Crystal, Space group, System, Functional, Remark, Result
monoclinic Ni2InSb (nickel indium antimonide), "P21, #4", at 6 GPa, LDA, -, density of states within about 0.2 eV of the Fermi level 0.426 states/eV per atom
C15 RbBi2, -, -, GGA-PBEsol, "doubtful: the k-mesh, or the interpolation on it, may be too coarse", density of states within about 0.2 eV of the Fermi level 0.661 states/eV per atom
Hf4SSeTe6, -, "freestanding sheet, on the lattice of Mo4SSeTe6", PBE+D3(BJ), -, density of states within about 0.2 eV of the Fermi level 0.424 states/eV per atom
tetragonal intermetallic FeNi3AgAl3, "P4mm, #99", -, LDA, -, density of states within about 0.2 eV of the Fermi level 0.592 states/eV per atom
tetragonal InBSb2, "P-4m2, #115", +1% biaxial strain in the (001) plane, GGA-PBEsol, doubtful, density of states within about 0.2 eV of the Fermi level 0.136 states/eV per atom
CdAl4, R-3m, "+2% uniaxial strain along [11-20], other dimensions held", GGA-PBE, -, density of states within about 0.2 eV of the Fermi level 0.424 states/eV per atom
HfNbC2, P-6m2, -, PW91, -, density of states within about 0.2 eV of the Fermi level 0.695 states/eV per atom; mean Fermi velocity 2.995 10⁵ m/s
rhombohedral intermetallic TiW, "R3, #146", -, r²SCAN, -, density of states within about 0.2 eV of the Fermi level 0.756 states/eV per atom
tetragonal Mg2YCSb, "P4/mmm, #123", -, LDA, -, density of states within about 0.2 eV of the Fermi level 0.120 states/eV per atom
tetragonal PbZnTe2 (lead zinc telluride), "I4/mcm, #140", -, GGA-PBEsol, -, density of states within about 0.2 eV of the Fermi level 0.502 states/eV per atom
cubic La2RuMnO6 (lanthanum ruthenium manganese oxide), "Fm-3m, #225", -, GGA-PBE, -, density of states within about 0.2 eV of the Fermi level 0.275 states/eV per atom; spin polarisation near the Fermi level -27.33 %; largest spin moment on one atom 2.567 μB
orthorhombic intermetallic AuPb2Ga2, "Aea2, #41", -, RPBE, -, density of states within about 0.2 eV of the Fermi level 0.476 states/eV per atom